Calculations on the initial uptake of tris(dimethylamino)silane with no inhibitor on bare Cu(111) against SiOCH (modelled by methylated amorphous SiO2 with 2.8 Si-CH3 and 1.4 OH per nm²) (precursor at 10 Pa) with transition-state theory on r²SCAN+rVV10 (no better than guessing on published processes) (remark: this method missed its lab check on sticking probabilities; first steps on ideal surfaces, not a film's selectivity; one patch of a glass that a learned potential made; the slab may have a lower form; this approach missed its lab check on selectivity; uptake on Cu(111) may be too high; uptake on SiOCH may be too high) yield a log10 of the uptake rate ratio of Cu(111) to SiOCH at 150 °C of 4.8, a log10 of the uptake rate ratio of Cu(111) to SiOCH at 250 °C of 5.2 and a log10 of the uptake rate ratio of Cu(111) to SiOCH at 350 °C of 5.5.